Simulation summary

* CaWSe₄ (P2/c, #13): GGA-PBEsol ΔH_f -0.69 eV/atom
* Sc2Pd6B (Fm-3m): GGA-PBEsol ΔH_f -0.81 eV/atom
* FeGaSi₂ (Cmcm, #63): r2SCAN-L (remark: doubtful: it includes the strain energy of another functional's geometry) ΔH_f -0.06 eV/atom
* LaAgGa (P63/mmc): GGA-PBEsol ΔH_f -0.47 eV/atom